We ran RPBE//rev-vdW-DF2 on CH₃ adsorbed on the (0001) face of ruthenium with an existing adlayer of 1.9 EtCp/nm² (A = 1.59 nm²) (remark: the same calculation in rev-vdW-DF2 missed its lab check on clean surfaces; the clean surface's cell may differ in width) and found that its adsorption energy penalty vs. the clean surface (positive = weaker binding) is 0.51 eV.